Calculations on cyclo[C(CHCH$_2$)CHCH(O)CHCHCH](ads) + O(ads) → cyclo[C(CCH$_2$)CHCH(O)CHCHCH](ads) + OH(ads) on Mo(111) with rev-vdW-DF2 yield a C-H separation at the saddle point for the dissociating bond of 1.49 Å, a forming H-O bond distance at the TS of 1.25 Å, a magnitude of the imaginary frequency at the transition state in the rigid-slab approximation of 1515 cm⁻¹, a q$_{Bader}$(ads) at the TS of -2.93 e and a zero-point energy correction to the forward activation energy of -0.13 eV.
With rev-vdW-DF2, we obtain for the elementary step CH$_3$C(CH)C(CH$_2$)(CH$_3$)O* + * → CH$_3$C(C)C(CH$_2$)(CH$_3$)O* + H* on Ru(0001) a C-H separation at the saddle point for the dissociating bond of 1.52 Å, a magnitude of the imaginary frequency at the transition state in the rigid-slab approximation of 766 cm⁻¹, a q$_{Bader}$(ads) at the TS of -1.15 e and a zero-point energy correction to the forward activation energy of -0.09 eV.